First-principles data

With DFT-PBEsol, we obtain for ZrSi4C5 in P3m1 (remark: doubtful) a mean electronic relative permittivity of 10.67 and a long-wavelength refractive index (mean over directions) of 3.267.

Calculations on GaAl3N3As in P3m1 ((0001)-plane biaxial strain: -2.4%) with DFT-r2SCAN (remark: doubtful: the k-mesh, or the interpolation on it, may be too coarse) yield a lattice constant c of 11.35 Å and a strain normal to the (0001) plane of 2.379 %.

With DFT-HSE06, we obtain for HgBe3S2Te2 in R3m a density of states within about 0.2 eV of the Fermi level of 0.156 states/eV per atom.

With HSE06+D3, we obtain for Mg2In2S3Te2 in P-3m1 a volume of 26.1 Å³ per atom.

With DFT-PBEsol, we obtain for PdAu5 in Cmmm (at the lattice parameters of NiAu5) a density of states within about 0.2 eV of the Fermi level of 0.320 states/eV per atom.

With DFT-PBEsol, we obtain for Y2S2Se in Immm a lowest optical phonon at the zone centre (negative if imaginary) of 57.36 cm⁻¹, a mean electronic relative permittivity of 6.593 and a long-wavelength refractive index (mean over directions) of 2.568.

With DFT-HSE06, we obtain for Sn5SeTe4 in R-3m (remark: doubtful: the gap is so narrow that the bands may be crossed or inverted) a theoretical band gap of 0.11 eV.

Calculations on BaAs2B2O7 in R32 with SevenNet-l3i5+D3(BJ) (machine-learned potential) yield an elastic constant C11 of 168.6 GPa, an elastic constant C12 of 82.68 GPa, an elastic constant C13 of 58.37 GPa, an elastic constant C33 of 93.07 GPa and an elastic constant C44 of 6.26 GPa.

With HSE06+BSE, we obtain for cubic CeO2 (applied [001]–[110] shear of +1.5%) (remark: doubtful) a binding energy of the lowest direct exciton of 0.422 eV, an energy of the lowest bright exciton of 3.230 eV and a refractive index at 589 nm with excitons of 2.729. In experiments on unstrained CeO2 (cubic, Fm-3m), the refractive index is 2.2 (at 5000 nm).

Calculations on MgZnC4N4S4 in I-4 with DFT-PBEsol yield a bulk modulus of 4 GPa.

With DFT-PBEsol, we obtain for Ga3Al2N4P in R3m a theoretical band gap of 0.00 eV.

Calculations on FrNa2AsS4 in I-42m ((100)-plane biaxial strain: +1.5%) with DFT-PBEsol yield a static dielectric constant of 7.6.

With DFT-PBEsol, we obtain for LaNi2Ga2 in I4/mmm a lowest optical phonon at the zone centre (negative if imaginary) of 49.23 cm⁻¹.

Calculations on Na2N2C2SO in Pm with rVV10 yield a formation energy of -0.72 eV per atom.

With DFT-HSE06, we obtain for Ba2AlTaO6 in Fm-3m (at a pressure of 5 GPa) a theoretical smallest direct gap of 4.819 eV.

Calculations on SrRh3Ga2 in P6/mmm with DFT-PBEsol yield a formation energy of -0.63 eV per atom.